DFT results

Q: What does SevenNet-0 (machine-learned potential) give for the (11-20) surface of CoCuIn3 (P3m1) (8.8 Å film)?
A: The surface energy is 0.7 J/m².

Task: estimate the HSE06 result for the (100) surface of RbNaS (P4/nmm) (4.7 Å film).
Answer: surface energy 0.3 J/m²

Task: estimate the r2SCAN+D3(BJ)+SOC result for the (010) Ag<sub>2</sub>SiTe<sub>3</sub> surface (Cmc2<sub>1</sub>) (3.8 Å slab) (remark: doubtful: it includes the strain energy of another functional's geometry).
Answer: surface energy 0.3 J/m²

Task: estimate the LDA result for the (001) Y<sub>2</sub>Al<sub>3</sub>Si<sub>2</sub> surface (C2/m) (6.4 Å slab) (remark: doubtful: it includes the strain energy of another functional's geometry).
Answer: surface energy 1.6 J/m²

Task: estimate the PBEsol result for the (001) Ni<sub>2</sub>GaP surface (P2<sub>1</sub>/c) (7.8 Å slab).
Answer: surface energy 2.0 J/m²

Q: What does r2SCAN give for the (110) surface of VIrCoAl (F-43m) (8.3 Å film) (remark: doubtful: it includes the strain energy of another functional's geometry)?
A: The surface energy is 2.4 J/m².

Task: estimate the PBEsol result for the (10-10) surface of D019 Ti3In (P63/mmc) (15.2 Å film).
Answer: surface energy 1.8 J/m²

Task: estimate the HSE12s result for the (110) Mg<sub>2</sub>Au<sub>3</sub>Bi surface (P4/mmm) (9.4 Å slab) (remark: doubtful: it includes the strain energy of another functional's geometry).
Answer: surface energy 0.6 J/m²

Task: estimate the r2SCAN result for the (110) Ag<sub>2</sub>Cu<sub>3</sub> surface (P4/mmm) (7.9 Å slab).
Answer: surface energy 1.3 J/m²

Q: What does PET-MAD-S 1.6 (machine-learned potential) give for the (110) TaAu<sub>4</sub> surface (I4/mmm) (4.1 Å slab)?
A: The surface energy is 1.4 J/m².

Task: estimate the PET-OMat-S+D3(BJ) (machine-learned potential) result for the (010) Cd<sub>2</sub>P<sub>3</sub>I surface (C2/c) (13.9 Å slab).
Answer: surface energy 0.9 J/m²

Task: estimate the r2SCAN result for the (0001) MnIr<sub>2</sub>Al<sub>4</sub> surface (R-3m) (20.1 Å slab).
Answer: surface energy 1.8 J/m²

Q: What does r2SCAN give for the (100) ScTaO<sub>4</sub> surface (Pmn2<sub>1</sub>) (7.8 Å slab)?
A: The surface energy is 0.6 J/m².

Q: What does HISS give for the (110) surface of Pd2Au2Cu (C2/m) (14.1 Å film) (remark: doubtful: it includes the strain energy of another functional's geometry)?
A: The surface energy is 1.4 J/m².

Q: What does r2SCAN give for the (11-20) CaTlSbCl<sub>6</sub> surface (P312) (3.5 Å slab)?
A: The surface energy is 0.2 J/m².

Task: estimate the r2SCAN+SOC result for the (11-20) KScSe<sub>2</sub> surface (R3m) (17.7 Å slab) (remark: doubtful: it includes the strain energy of another functional's geometry).
Answer: surface energy 0.5 J/m²

Q: What does PET-OMAD-S (machine-learned potential) give for the (110) MgZr<sub>3</sub>Pt<sub>2</sub>PdAl<sub>2</sub> surface (Amm2) (5.2 Å slab)?
A: The surface energy is 1.9 J/m².

Task: estimate the MACE-MPA-0 (machine-learned potential) result for the (001) Co<sub>4</sub>Ni<sub>5</sub> surface (I4/mmm) (6.9 Å slab).
Answer: surface energy 2.5 J/m²

Task: estimate the PBEsol result for the (11-20) ordered In<sub>0.75</sub>Al<sub>0.25</sub>Sb surface (P3m1) (11.3 Å slab).
Answer: surface energy 0.4 J/m²

Task: estimate the PBEsol result for the (100) Ta<sub>6</sub>Ru<sub>5</sub>Rh surface (C2/m) (6.2 Å slab).
Answer: surface energy 3.0 J/m²

Task: estimate the HISS+SOC result for the (110) BiF<sub>3</sub> surface (Cmcm) (13.7 Å slab) (remark: doubtful: it includes the strain energy of another functional's geometry).
Answer: surface energy 0.1 J/m²

Q: What does r2SCAN give for the (100) surface of BeCdSe2 (Pmn21) (5.8 Å film)?
A: The surface energy is 0.4 J/m².

Task: estimate the PBEsol result for the (010) surface of Sc6As5Se (C2/m) (17.2 Å film).
Answer: surface energy 1.6 J/m²

Task: estimate the vdW-DF-C09 result for the (100) MgPd<sub>5</sub>Zn<sub>2</sub> surface (I4/mmm) (8.2 Å slab) (remark: doubtful: it includes the strain energy of another functional's geometry).
Answer: surface energy 1.9 J/m²

Q: What does TPSS give for the (100) In<sub>2</sub>AlPAs<sub>2</sub> surface (I-4m2) (4.2 Å slab) (remark: doubtful: it includes the strain energy of another functional's geometry)?
A: The surface energy is 0.5 J/m².

Q: What does HSE12s give for the (100) MnFe<sub>2</sub>Pt surface (I4/mmm) (5.4 Å slab) (remark: not the ground state; doubtful: it includes the strain energy of another functional's geometry)?
A: The surface energy is 1.4 J/m².

Q: What does LDA give for the (10-10) BaPt<sub>3</sub> surface (R-3m) (3.9 Å slab) (remark: doubtful: it includes the strain energy of another functional's geometry)?
A: The surface energy is 1.6 J/m².

Q: What does MACE-MPA-0 (machine-learned potential) give for the (101) Ti<sub>4</sub>SiBi<sub>2</sub> surface (I4/mcm) (8.9 Å slab)?
A: The surface energy is 1.3 J/m².

Task: estimate the rev-vdW-DF2 result for the (100) Rh<sub>2</sub>Sb surface (Pnma) (8.5 Å slab) (remark: doubtful: it includes the strain energy of another functional's geometry).
Answer: surface energy 1.2 J/m²

Q: What does EAM (force field) give for the (010) TiAl surface (Pmma) (13.5 Å slab)?
A: The surface energy is 1.1 J/m².

Q: What does HSE12 give for the (100) ordered Zr<sub>0.5</sub>Ti<sub>0.5</sub>O<sub>2</sub> surface (P-42<sub>1</sub>m) (4.7 Å slab) (remark: doubtful: it includes the strain energy of another functional's geometry)?
A: The surface energy is 0.9 J/m².

Task: estimate the r2SCAN result for the (110) Pt<sub>3</sub>Cu<sub>2</sub> surface (P4/m) (17.2 Å slab).
Answer: surface energy 2.0 J/m²